formula  symmetry  case  method  result  observed
Mg3Al2P4  I222  -  HSE06  net spin moment 0.0 μ_B/atom  -
EuOs₃Si₃  I4/mmm  -  r2SCAN  mass density 12.06 g/cm^3; energy above the convex hull of competing phases 24 meV per atom; cohesive energy E_c 6.33 eV per atom; electronic density of states at the Fermi level N(E_F) 0.63 per eV per atom  -
Na2HgO2  I4/mmm  -  r2SCAN  mass density 6.06 g/cm^3; energy above the convex hull of competing phases -143 meV per atom; cohesive energy E_c 2.87 eV per atom  -
CaHfLa₂O₆  R3  -  HSE06  E_form -3.5 eV per atom  -
IrReV₂  Fm3̄m  NM calculation  r2SCAN  cell volume per atom 14 Å³/atom  -
Ni₄O₅  C2/m  -  r2SCAN  mass density 6.06 g/cm^3; energy above the convex hull of competing phases 58 meV per atom; cohesive energy E_c 4.72 eV per atom; electronic density of states at the Fermi level N(E_F) 0.30 per eV per atom  -
AlC₂Mn  P6₃/mmc  -  r2SCAN  net spin moment 0.0 μ_B/atom  -
dichlorophosphazene  Ama2  -  rev-vdW-DF2  mass density 2.16 g/cm^3; energy above the convex hull of competing phases 23 meV per atom  PNCl2 (phase not stated): density = 1.98 g/cm³ (orthorhombic)